{"formula": "orthorhombic Sr2Ni3AuSb4", "sg": "C222, #21", "case": "Si at the Sb position (site 1 of 3), 1 out of 12", "xc": "optB88-vdW", "density of states within about 0.4 eV of the Fermi energy [states/eV per atom]": 0.509}
{"formula": "CaGe2O5", "sg": "P-1", "xc": "DFT-HSE06", "calculated largest spacing between adjacent energy levels near the Fermi level [eV]": 4.608, "calculated HOMO-LUMO energy gap ΔE_HL [eV]": 4.608}
{"formula": "Ag4Cd2SnGeS8", "sg": "Pm", "xc": "LC-ωPBE", "calculated bandgap energy [eV]": 6.60}
{"formula": "Ca3MgAg2", "sg": "P4/mmm", "case": "neutral Ca vacancy (8-fold site), 24-atom cell, from the pure elements", "xc": "DFT-r2SCAN", "E_form [eV]": 1.41}
{"formula": "MoNiCu", "sg": "P-6m2", "xc": "DFT-PBEsol", "stiffness matrix element C13 [GPa]": 124.2, "stiffness matrix element C33 [GPa]": 498.5, "stiffness matrix element C44 [GPa]": 77.84, "Voigt-Reuss-Hill Poisson ratio ν_VRH": 0.301, "polycrystalline longitudinal elastic wave velocity v_l [km/s]": 6.249, "transverse sound velocity v_t of the polycrystalline aggregate [km/s]": 3.336}
{"formula": "tetragonal CeCoSb2(100)", "sg": "P4/nmm, #129", "case": "6.5 Å thick film", "xc": "DFT-PBEsol", "magnetic moment [μ_B/atom]": 0.11}
{"formula": "orthorhombic ZrVNi", "sg": "Amm2, #38", "case": "neutral Ni vacancy (next to 2 Ni, 4 V and 6 Zr), supercell of 36 atoms", "xc": "DFT-HSE06", "density of states within about 0.4 eV of the Fermi energy [states/eV per atom]": 0.790}
{"formula": "tetragonal Rh3In(100)", "sg": "I4/mmm, #139", "case": "7.9 Å thick film", "xc": "DFT-PBEsol", "calculated bandgap energy [eV]": 0.00}
{"formula": "tetragonal Ca2LaCu", "sg": "P4mm, #99", "xc": "DFT-PBEsol", "density of states within about 0.2 eV of the Fermi energy [states/eV per atom]": 1.262, "avg. Fermi velocity v_F [10⁵ m/s]": 2.195, "Hill shear modulus [GPa]": 15.41, "Hill-averaged Young's modulus [GPa]": 38.91, "stiffness matrix element C11 [GPa]": 55.72, "stiffness matrix element C12 [GPa]": 12.98}
{"formula": "monoclinic CaZrAsPO8", "sg": "Cm, #8", "xc": "MACE-MPA-0 (machine-learned potential)", "Hill shear modulus [GPa]": 37.27, "Hill-averaged Young's modulus [GPa]": 92.32, "Γ-point frequency of the computational cell's topmost phonon branch [cm^-1]": 1101, "alloy formation enthalpy from the C2/m parent compounds CaZrP2O8 and CaZrAs2O8 [meV per atom]": 3.909, "Voigt-Reuss-Hill Poisson ratio ν_VRH": 0.238, "polycrystalline longitudinal elastic wave velocity v_l [km/s]": 5.560}
{"formula": "trigonal RuIr", "sg": "P-3m1, #164", "xc": "r²SCAN+rVV10", "density of states within about 0.2 eV of the Fermi energy [states/eV per atom]": 0.844, "avg. Fermi velocity v_F [10⁵ m/s]": 5.380}
{"formula": "orthorhombic ordered In0.4Al0.6Sb", "sg": "Imm2, #44", "xc": "SCAN+rVV10", "remark": "doubtful: it includes the strain energy of another functional's geometry", "enthalpy of formation [eV atom⁻¹]": -0.16}
{"formula": "tetragonal MgLa2YCo", "sg": "P4/mmm, #123", "case": "neutral Y vacancy, supercell of 30 atoms", "xc": "DFT-r2SCAN", "density of states within about 0.4 eV of the Fermi energy [states/eV per atom]": 1.073}
{"formula": "orthorhombic RuSn4(110)", "sg": "Ccce, #68", "case": "11.0 Å thick film", "xc": "optB86b-vdW", "remark": "doubtful: it includes the strain energy of another functional's geometry", "specific surface energy [J/m2]": 0.91}
{"formula": "cubic CuSn2", "sg": "Fm-3m, #225", "case": "Pb at the Sn position, 1 out of 16", "xc": "MACE-MPA-0 (machine-learned potential)", "ΔE_sub [eV]": 0.19}
{"formula": "orthorhombic VTe5", "sg": "Cmcm, #63", "case": "two-dimensional structure, layer count 1", "xc": "HSE06+D3(BJ)", "magnetic moment [μ_B/atom]": 0.16}
{"formula": "teepleite (Na2H4BO4Cl)", "case": "Te at the Cl position, 1 out of 4", "xc": "DFT-HSE06", "calculated largest spacing between adjacent energy levels near the Fermi level [eV]": 3.999, "calculated HOMO-LUMO energy gap ΔE_HL [eV]": 0.715, "total spin magnetic moment of the cell [μB]": 1, "maximum local spin moment [μB]": 0.576}
{"formula": "cubic ordered Rb0.75K0.25H", "sg": "Pm-3m, #221", "case": "neutral K vacancy, 32 atoms per supercell, pure elements as reference", "xc": "r²SCAN+D3(BJ)-ATM", "E_form [eV]": 3.21}
{"formula": "orthorhombic Ga5As3Se3", "sg": "Pmm2, #25", "xc": "DFT-r2SCAN", "enthalpy of formation [eV atom⁻¹]": -0.56}
{"formula": "hexagonal Sc3Ga(0001)", "sg": "P63/mmc, #194", "case": "9.8 Å thick film", "xc": "DFT (LDA)", "calculated bandgap energy [eV]": 0.00}
{"formula": "Ti6AlGaC", "sg": "F-43m", "xc": "DFT-PBEsol", "V/N [Å³/atom]": 14.9}
{"formula": "tetragonal thallium periodate (TlIO4)", "sg": "I41/a, #88", "xc": "DFT-r2SCAN", "calculated smallest valence-to-conduction band gap at the same k-point [eV]": 2.529}
{"formula": "orthorhombic Sc2O2ClBr", "sg": "Pmm2, #25", "xc": "SevenNet-0+D3(BJ) (machine-learned potential)", "wavenumber of the lowest-lying optical phonon at the Brillouin zone centre (negative if imaginary) [cm^-1]": 51.64}
{"formula": "HfAuCu4", "sg": "F-43m", "case": "Nb substituting for Hf, 1 in 4", "xc": "r²SCAN+SOC", "density of states within about 0.4 eV of the Fermi energy [states/eV per atom]": 0.421}
{"formula": "monoclinic Sr4Zn2N2AsP", "sg": "Pm, #6", "xc": "DFT-r2SCAN", "effective mass of electrons [m0]": 0.71}
{"formula": "orthorhombic La2AlSi", "sg": "Pmc21, #26", "xc": "DFT-r2SCAN", "unit-cell parameter a [Å]": 4.162, "lattice constant b [Å]": 6.146, "unit-cell parameter c [Å]": 8.626}
{"formula": "tetragonal Rb2CaCl2I2", "sg": "I4/mmm, #139", "case": "neutral Cl vacancy, supercell of 35 atoms", "xc": "DFT-r2SCAN", "mean radial shift ⟨Δr⟩ of the defect's first neighbours (negative if inward) [Å]": -0.179, "maximum host-atom displacement Δr_max [Å]": 0.179}
{"formula": "tetragonal LaMn2BSi2", "sg": "P4/mmm, #123", "case": "neutral Si antisite on the Mn site, supercell of 24 atoms", "xc": "PBEsol+DMFT", "largest long-lived d-shell local moment in the paramagnetic state [μB]": 1.153, "maximum instantaneous local moment of a d shell [μB]": 2.158}
{"formula": "rhombohedral Mg2ScAu4Al", "sg": "R-3m, #166", "case": "neutral Sc antisite on the Mg site, 32 atoms per supercell, pure elements as reference", "xc": "DFT-r2SCAN", "E_form [eV]": -0.63}
{"formula": "triclinic Ga8Te2Se5S", "sg": "P1, #1", "case": "As at the Te position (site 2 of 2), 1 out of 4", "xc": "rVV10", "remark": "doubtful", "ΔE_sub [eV]": 0.57}
{"formula": "Be17Hf2", "sg": "R-3m", "case": "Ta substituting for Hf, 1 in 4", "xc": "r²SCAN+SOC", "ΔE_sub [eV]": 0.48}
{"formula": "SiSn", "sg": "Cm", "case": "Ga substituting for Sn (next to 4 Si), 25% Ga", "xc": "DFT-r2SCAN", "density of states within about 0.4 eV of the Fermi energy [states/eV per atom]": 0.226}